RPBE at r2SCAN's lattice predicts that H_i in CuAu-I ordered GaInAs2 [No. 115] (In and Ga in alternate (001) planes (the real alloy is mostly random), charge +1, Cs symmetry) has a bond length r(H–As) at the defect centre (64-site cell, one-point Brillouin-zone sampling) of 1.554 Å.

PBEsol at r2SCAN's lattice predicts that As on Te's site next to interstitial H in zinc-blende CdTe [F-43m] (charge 0, C3v symmetry) has a bond length r(H–As) at the defect centre (64-site cell, one-point Brillouin-zone sampling) of 1.559 Å.

RPBE at r2SCAN's lattice gives the Be_Ga-H_i complex in cubic GaAs (charge 0, C3v symmetry) a bond length r(H–As) at the defect centre (64-site cell, one-point Brillouin-zone sampling) of 1.560 Å and a bond length r(Be–H) at the defect centre (64-site cell, one-point Brillouin-zone sampling) of 1.652 Å.